Pt5PdCo6 (No. 71), (001) in-plane biaxial strain of +0.8% | DFT (r2SCAN) | density of states within about 0.4 eV of the Fermi level: 0.831 states/eV per atom | spin polarisation near the Fermi level: -62.89 % | largest spin moment on one atom: 2.192 μB | mean in-plane stress, positive in tension: 1.131 GPa